Calculated properties

With vdW-DF-C09, we obtain for AlGaHfMoO<sub>8</sub> (Cm) (+2.4% biaxial strain in the (010) plane) an energy relative to the unstrained structure of 13.52 meV atom⁻¹ and an average in-plane stress (tensile positive) of 6.892 GPa.
Calculations on CaTaO3 (Pm-3m) with DFT (PBEsol) yield a B<sub>0</sub> of 203 GPa.
With optB88-vdW, we obtain for LaNbSe4 (I41/a) (-3% biaxial strain in the (001) plane, other dimensions held) a calculated bandgap of 0.68 eV.
With DFT (PBE), we obtain for ordered Ta<sub>0.5</sub>Nb<sub>0.5</sub>B (R-3m) (on the lattice of TaWB2) an average nearest-neighbour interatomic distance of 2.264 Å and a mean bond length between the Nb site and its 6 nearest neighbours of 2.264 Å.
With DFT (LDA), we obtain for 4H-SiC (P63mc) a ΔE<sub>f</sub> of -0.28 eV/atom. When it is measured, the formation enthalpy is -66.6 kJ/mol (4H).
With r2SCAN+D3(BJ), we obtain for PdPtS<sub>2</sub>Te<sub>2</sub> (Pm) (+0.8% biaxial strain in the (001) plane) an atomic volume of 20.7 Å^3/atom.
With DFT (PBEsol), we obtain for HfTa3Si4 (Pmmm) (at 10 GPa) a maximum first-shell Hf–neighbour separation r<sub>max</sub> of 2.940 Å and a (V − V<sub>0</sub>)/V<sub>0</sub> of -5.109 %.
With DFT (r2SCAN), we obtain for FeNb<sub>4</sub>Si (P4/mcc) a density of states within about 0.4 eV of the Fermi energy of 0.955 states/eV per atom.